UOsB$_4$ [Cmmm, orthorhombic] was studied in DFT (r2SCAN), where its net magnetization equals 0.00 μB per atom.

BaSrAu$_2$P$_2$ [P-3m1, trigonal] was studied in DFT (r2SCAN), where its E$_f$ equals -1.05 eV/atom.

Within DFT (r2SCAN), MnNi$_6$Al [P4/mmm, tetragonal] is found to have a g(E$_F$) of 0.49 per eV per atom.

Within DFT (r2SCAN), Sr3SeO6 [Cc] is found to have an average Bader charge of Sr of 1.61 e, an average Bader charge of Se of 2.87 e and an average Bader charge of O of -1.28 e.

Within DFT (r2SCAN), HfCuAl$_2$ [Cmcm, orthorhombic] is found to have a real part of the dielectric function at 633 nm of 0.26 and an imaginary part of the dielectric function at 633 nm of 18.

Ba$_2$NiBiN [P4/mmm, tetragonal] was studied in r2SCAN+rVV10, where its g(E$_F$) equals 0.33 per eV per atom.

Within DFT (r2SCAN), LuPtIn [P-62m, hexagonal] is found to have an absorption cross section per unit volume of a small sphere in water from 400 to 700 nm of 16 μm²/μm³ and an absorption cross section per unit volume of a small sphere in water from 700 to 1350 nm of 7.3 μm²/μm³.

NbRhZn2 [F-43m] was studied in DFT (r2SCAN), where its elastic stiffness C11 equals 192 GPa, its elastic stiffness C12 equals 175 GPa and its elastic stiffness C44 equals 88.5 GPa.